PBE0@PBE gives the K2Sn2AsSb (11-20) surface (#156) (8.7 Å slab) a calculated smallest direct gap of 1.733 eV.

GGA-PBEsol gives Pt2Pd2Te7S (#6) (middle one of the dopant pairs) a density of states within about 0.4 eV of the Fermi level of 0.436 states/eV per atom and an interaction energy of the pair (negative for attraction) of -0.006 eV.

PBEsol+U gives the TaVO5 (010) surface (#11) (9.3 Å slab) a calculated smallest direct gap of 1.275 eV.

SCAN predicts that Fe2PtNi9 (#65) (remark: doubtful: it includes the strain energy of another functional's geometry) has an energy of formation of -0.13 eV/atom.

GGA-PBE gives the (11-20) surface of ScAlO3 (R3c) (5.1 Å film) an ionization energy of 6.40 eV.

GGA-PBE predicts that the SrI2 (100) surface (#62) (12.6 Å slab) has an ionization energy of 6.32 eV.

PET-OMat-S (machine-learned potential) predicts that Co2Cu2In3Al3 (#6) has a volume of 16.5 Å³/atom.

rev-vdW-DF2 predicts that the (110) surface of rock-salt YSb (Fm-3m) (8.7 Å film) has a work function of 4.12 eV.